- IrBi4 (R-3m): r2SCAN+rVV10 density of states at the Fermi level with spin-orbit coupling 0.28 per eV per atom